Simulation summary

## Sr2CoCuP2 (P-6m2), (11-20) surface, 5.9 Å film
HSE12s results
remark: doubtful: it includes the strain energy of another functional's geometry
surface energy γ: 0.61 J/m^2

## KGeF3 (P21/m), (100) surface, 13.5 Å film
LDA results
remark: doubtful: it includes the strain energy of another functional's geometry
surface energy γ: 0.19 J/m^2

## CaZnSbH (R-3m), (11-20) surface, 4.3 Å film
TM results
remark: doubtful: it includes the strain energy of another functional's geometry
surface energy γ: 0.54 J/m^2

## RbSnCl₂I (P2₁/m), (001) facet, 8.2 Å film
HSE06 results
surface energy γ: 0.03 J/m^2

## Ti₃FeN (Cmcm), (110) facet, 8.6 Å film
r²SCAN results
surface energy γ: 2.47 J/m^2

## ScNb2Si2 (P4/mbm), (100) surface, 13.7 Å film
GGA-PBEsol results
surface energy γ: 2.78 J/m^2

## TeO₂ (tellurium dioxide) (Fdd2), (100) facet, 9.7 Å film
r²SCAN+rVV10 results
surface energy γ: 0.86 J/m^2

## SrCaMgAsSb (Cmc2₁), (110) facet, 8.7 Å film
PBEsol+D3 results
remark: doubtful: it includes the strain energy of another functional's geometry
surface energy γ: 1.04 J/m^2

## Ta₆CrRu (I4/mmm), (100) facet, 6.7 Å film
r²SCAN results
surface energy γ: 2.94 J/m^2

## HfNiGe (Pnma), (010) surface, 3.8 Å film
LDA results
remark: doubtful: it includes the strain energy of another functional's geometry
surface energy γ: 2.23 J/m^2

## ZrPbO₄ (I4₁/a), (110) facet, 7.4 Å film
WC results
remark: doubtful: it includes the strain energy of another functional's geometry
surface energy γ: 1.19 J/m^2

## Y2ScZn (P4mm), (110) surface, 12.1 Å film
r²SCAN results
surface energy γ: 1.09 J/m^2

## TiAu₄ (I4/m), (101) facet, 16.9 Å film
HSE06 results
remark: doubtful: it includes the strain energy of another functional's geometry
surface energy γ: 1.56 J/m^2

## Hf₄RhPd (Cmmm), (100) facet, 9.2 Å film
PET-MAD-S 1.6 (machine-learned potential) results
surface energy γ: 2.01 J/m^2

## Mg₂Sn₅ (P4/mbm), (101) facet, 7.7 Å film
r²SCAN results
surface energy γ: 0.51 J/m^2

## Sc₂Ga₃AlN₆ (C2/m), (100) facet, 13.6 Å film
GGA-PBEsol results
surface energy γ: 2.19 J/m^2

## RaO (Fm-3m), (110) surface, 22.1 Å film
SCAN+rVV10 results
remark: doubtful: it includes the strain energy of another functional's geometry
surface energy γ: 0.82 J/m^2

## La₂CuSi (R3m), (112̄0) facet, 8.4 Å film
PET-OMAD-S (machine-learned potential) results
surface energy γ: 0.96 J/m^2

## NbRu₃ (P6₃/mmc), (0001) facet, 8.7 Å film
HSEsol results
remark: doubtful: it includes the strain energy of another functional's geometry
surface energy γ: 2.53 J/m^2

## La₂Cu₂O₅ (Pbam), (100) facet, 5.4 Å film
SevenNet-l3i5 (machine-learned potential) results
surface energy γ: 1.24 J/m^2

## Y₃Pd₃Ag₂ (P6₃/mcm), (101̄1) facet, 4.4 Å film
HSE06 results
remark: doubtful: it includes the strain energy of another functional's geometry
surface energy γ: 1.10 J/m^2

## ordered Mg₀.₄Zn₀.₆S (I4̄m2), (100) facet, 7.7 Å film
SevenNet-0 (machine-learned potential) results
surface energy γ: 0.53 J/m^2

## Fe₆Ga (R3̄m), (0001) facet, 11.4 Å film
HSE06 results
remark: doubtful: it includes the strain energy of another functional's geometry
surface energy γ: 2.53 J/m^2

## Mg₅Bi (R32), (101̄0) facet, 4.8 Å film
r²SCAN+D3(BJ)-ATM results
remark: doubtful: it includes the strain energy of another functional's geometry
surface energy γ: 0.69 J/m^2